Computed values

SnGeSi (space group Cm, monoclinic), (010) slab, 6.3 Å slab, dangling bonds saturated with H by DFT (PBE) → slab thickness between the outermost non-H nuclei 4.223 Å, minimum interatomic distance excluding H atoms 2.356 Å